According to r2SCAN with HSE06 band edges, Pd deposited on SiGe(001) has a ΦBn of 0.743 eV and a ΦBp of 0.292 eV. At the r2SCAN+rVV10 with HSE06 band edges level, a cubic TmAu(100) contact to β-YSF(10-10) (remark: this method failed a lab check: a barrier's change between two metals on one substrate; 4f levels left out) shows a ΦBn of 0.0236 eV and a ΦBp of 3.51 eV. At the r2SCAN+rVV10 with HSE06 band edges level, a cubic SrTl(100) contact to tetragonal ZrO2(100), lattice match 2 (remark: this method failed a lab check: a barrier's change between two metals on one substrate) shows a ΦBn of 0.881 eV and a ΦBp of 4.81 eV. At the r2SCAN+rVV10 with HSE06 band edges level, a cubic CoSi2(111) contact to orthorhombic InSbS3(001) (remark: this method failed a lab check: a barrier's change between two metals on one substrate) shows a ΦBn of 0.797 eV and a ΦBp of 1.35 eV. According to r2SCAN+rVV10 with HSE06 band edges, a cubic CoSi2(110) contact to α-B6O(01-12) (remark: this method failed a lab check: a barrier's change between two metals on one substrate) has a ΦBn of 1.23 eV and a ΦBp of 1.58 eV. According to r2SCAN+rVV10 with HSE06 band edges, Tl(0001) bonded to Hf-ended SrHfO3(010) (orthorhombic perovskite type) has a ΦBn of 2.22 eV. According to r2SCAN with HSE06 band edges, TaSi2 deposited on ZnS(001) (remark: this method failed a lab check: a barrier's change between two contacts on one III–V crystal; this method failed a lab check: a barrier's change between two nitrides or other such compounds on Si or Ge) has a ΦBn of 1.22 eV and a ΦBp of 2.14 eV. According to r2SCAN+rVV10 with HSE06 band edges, P-3m1 Ta2C(01-11) on Ia-3 La2O3(110) (remark: this method failed a lab check: a barrier's change between two metals on one substrate) has a ΦBn of 1.07 eV and a ΦBp of 3.84 eV.